{"formula": "cubic ZnNi6La12", "sg": "Im-3, No. 204", "xc": "r2SCAN", "g(E_F) [per eV per atom]": 0.90}
{"formula": "tetragonal AlZnBaGe2", "sg": "I-4m2, No. 119", "xc": "r2SCAN", "imaginary part of the interband dielectric function at 0.5 eV": 40, "imaginary part of the interband dielectric function at 0.75 eV": 16, "imaginary part of the interband dielectric function at 1 eV": 9.7, "imaginary part of the interband dielectric function at 1.25 eV": 11, "imaginary part of the interband dielectric function at 1.5 eV": 10, "imaginary part of the interband dielectric function at 2 eV": 11}
{"formula": "tetragonal Cu2RhSc", "sg": "I4/mmm, No. 139", "xc": "r2SCAN", "electric field gradient (EFG) V_zz at scandium nuclei [×10²¹ V/m²]": 0.39, "η_Q(Sc)": 0.00, "abs(C_Q) for Sc [MHz]": 2.07, "highest NQR transition frequency for Sc [MHz]": 0.443, "electric field gradient (EFG) V_zz at rhodium nuclei [×10²¹ V/m²]": -19.6, "η_Q(Rh)": 0.00}
{"formula": "cubic InAuPdSc", "sg": "F-43m, No. 216", "xc": "r2SCAN", "B_0 [GPa]": 125}
{"formula": "hexagonal ReRaH9", "sg": "P6_3/mmc, No. 194", "xc": "r2SCAN", "electric field gradient (EFG) V_zz at radium nuclei [×10²¹ V/m²]": -6.96, "η_Q(Ra)": 0.00, "electric field gradient (EFG) V_zz at rhenium nuclei [×10²¹ V/m²]": 3.63, "η_Q(Re)": 0.00, "abs(C_Q) for Re [MHz]": 170, "highest NQR transition frequency for Re [MHz]": 51.1}
{"formula": "monoclinic PaInBa2S6", "sg": "P2_1/c, No. 14", "xc": "r2SCAN+rVV10", "formation energy [eV atom⁻¹]": -1.89}
{"formula": "rhombohedral CrSb3P6O24", "sg": "R3, No. 146", "xc": "r2SCAN+U", "total magnetic moment per atom [μB/atom]": 0.09}
{"formula": "tetragonal AlZnTiHf", "sg": "P4mm, No. 99", "xc": "r2SCAN", "g(E_F) [per eV per atom]": 0.57}